Computed values

6-atom copper cluster adsorbed on the (2×1)-reconstructed Si(100) surface passivated by one OH and one H per dimer, with all OH aligned on one side of the row, most stable structure located, not reacted with the substrate
functional: HSE06+D3(BJ)//r²SCAN+rVV10
remark: the same calculation in r2SCAN+rVV10 missed its lab check; an atom lies within the surface; rests on an intact structure that is metastable against reacting with the surface
binding energy per atom against free atoms (positive if bound): 2.46 eV
energy to split into adsorbed clusters of 4 and 2 atoms: 1.03 eV

supported Al_6 cluster on bare m-HfO₂(1̄11), most stable structure located, not reacted with the substrate
functional: HSE06+D3(BJ)//r²SCAN+rVV10
remark: the same calculation in r2SCAN+rVV10 missed its lab check
binding energy per atom against free atoms (positive if bound): 3.03 eV
energy to split into adsorbed clusters of 4 and 2 atoms: 1.67 eV

cluster of 4 Pd atoms on the clean Ti termination of TiN(111), most stable structure located, not reacted with the substrate
functional: r²SCAN+rVV10
remark: this method missed its lab check; a larger cell may hold a lower, longer shape; the slab's magnetism may be an artefact
binding energy per atom against free atoms (positive if bound): 5.16 eV
energy to split into adsorbed clusters of 2 and 2 atoms: 0.38 eV

Ni2 cluster on freestanding monolayer MoS₂ with one in 16 top S atoms missing, most stable structure located, not reacted with the substrate
functional: HSE06+D3(BJ)//r²SCAN+rVV10
remark: the same calculation in r2SCAN+rVV10 missed its lab check
binding energy per atom against free atoms (positive if bound): 2.91 eV

Sn_5 on the (101) surface of α-cristobalite SiO₂ bearing 4.9 F atoms per nm², most stable structure located, not reacted with the substrate
functional: PBEsol
remark: the same calculation in r2SCAN+rVV10 missed its lab check; the program warned about an electronic state
binding energy per atom against free atoms (positive if bound): 2.73 eV

a 2-atom In cluster on bare AlN(10-10), lowest form found, unreacted with the surface
functional: HSE06+D3(BJ)//r²SCAN+rVV10
remark: the same calculation in r2SCAN+rVV10 missed its lab check
binding energy per atom against free atoms (positive if bound): 2.33 eV

Rh_2 on clean Ge(100)-p(2×2) with buckled dimers, lowest-energy motif found, surface reactions not excluded
functional: HSE06+D3(BJ)//r²SCAN+rVV10
remark: the same calculation in r2SCAN+rVV10 missed its lab check; may include a change of the surface itself; an atom lies within the surface; it reacts with the surface, and a lower structure may well be missing
binding energy per atom against free atoms (positive if bound): 4.81 eV

Pt_4 on single-layer WS₂, most stable structure located, not reacted with the substrate
functional: rev-vdW-DF2
remark: the same calculation in r2SCAN+rVV10 missed its lab check; the program warned about an electronic state
binding energy per atom against free atoms (positive if bound): 3.86 eV